[PET-OMat-S (machine-learned potential)] Sc6Te4S (C2/m) (remark: doubtful: the cell and its end members may not have kept one structure): energy of mixing from Sc6S5 and Sc6Te5 in the C2/m structure = -0.843 meV/atom